{"compound": "product complex of the gas-phase protolysis Rh(CH2CHCHCH2)Cp + HCl → Rh(CH2CHCHCH2)Cl + CpH", "system": "spin-zero state", "method": "r²SCAN-D4//ωB97X-D3(BJ)", "remark": "not checked against measurements", "enthalpy at 298 K relative to the separated reactants [kJ/mol]": -23.2}
{"compound": "dimolybdenum carbide", "space_group": "Pbcn", "system": "oxygen interstitial, lowest-energy site, O coordinated by 4 Mo, host C atoms relaxed off their lattice sites", "method": "r2SCAN", "shortest O-Mo distance [Å]": 1.92, "distance of O from the nearest ideal Mo site (an occupied one) [Å]": 1.72, "distance of O from the nearest vacated C site [Å]": 1.9}
{"compound": "adsorbate-free Mo(110)", "system": "band of the in-plane vibration of H bonded to three Mo (mixed with the up-and-down vibration of H bonded to three Mo; the lower in wavenumber of 2 such; one mode per cell) at the reacting site before the step Et* + H* → C2H6 (earlier: C2H6 dissociates at a bond to H), cell area 1.1 nm²", "method": "PBEsol", "remark": "not checked against measurements", "infrared intensity (per cell, field normal to the surface) [km/mol]": 0.7}
{"compound": "amorphous Ga-Zn oxide (Ga:Zn = 2:1)", "system": "Ga atom (bonded to 4 O; 3.08 Å from the defect) at interstitial H (charge -1; as H on metal; nearest metals Ga at 1.6 Å, Ga at 2.7 Å, Zn at 3.0 Å, Zn at 3.0 Å and Ga at 3.1 Å)", "method": "r2SCAN", "remark": "such values missed their lab check; a learned potential made the glass; usually not the lowest form at this charge", "quadrupole coupling C_Q of ⁷¹Ga [MHz]": -19.8, "field-gradient asymmetry η": 0.12}
{"compound": "amorphous Ga-Zn-O with Ga:Zn = 1:1", "system": "O atom (neighbours Zn at 1.93 Å (which has 4 O), Ga at 1.95 Å (4 O), Zn at 2.07 Å (4 O), Zn at 2.16 Å (4 O)), quenched structure 8, no defects, broadening of 1 eV, energy axis shifted so the ZnO peak matches experiment", "method": "LAK with a full core hole on r²SCAN geometries", "remark": "such values missed their lab check; a learned potential made the glass", "onset of the O K-edge absorption (where the cross-section reaches 0.25 Mb) [eV]": 532.28, "centroid of the O K-edge absorption (over 528 to 548 eV) [eV]": 538.15, "peak energy of the O K-edge absorption (the only peak) [eV]": 534.7}
{"compound": "amorphous In-Ga-Zn-O (In:Ga:Zn = 3:1:1)", "system": "O atom (bonded to 3 In; 3.43 Å from the defect) at interstitial H (charge -1; as a hydroxyl; nearest metals Zn at 2.3 Å, In at 2.5 Å, Zn at 2.5 Å, In at 2.7 Å and In at 3.0 Å)", "method": "LAK on r²SCAN geometries", "remark": "such values missed their lab check; a learned potential made the glass; metals trap two of the electrons, and in HSE06 such forms are almost never as stable as charge +1", "quadrupole coupling C_Q of ¹⁷O [MHz]": 3.60}
{"compound": "monoclinic zirconia", "space_group": "P21/c", "system": "arsenic on the oxygen site, Wyckoff position 4e, coordinated by 3 Zr and 1 O at an average distance of 2.21 Å", "method": "HSE06", "remark": "an unsure finite-size correction; the host's gap may be too narrow; not checked against measurements", "transition level above valence band (+7/+5) [eV]": 1.20, "transition level below conduction band (+7/+5) [eV]": 4.08}
{"compound": "CH2C(CH)N(ads) → CH2CN(ads) + CH(ads) on η2-phase CuAl(001), Al/Cu-terminated, Miller indices referred to axes b < c < a", "method": "harmonic transition-state theory on optB88-vdW//rev-vdW-DF2", "remark": "the same calculation in rev-vdW-DF2 missed its lab check on barriers; the surface itself rearranges", "log10 of the forward rate constant in s⁻¹ (200 °C)": -0.6, "log10 of the forward rate constant in s⁻¹ (300 °C)": 1.9, "log10 of the forward rate constant in s⁻¹ (400 °C)": 3.7}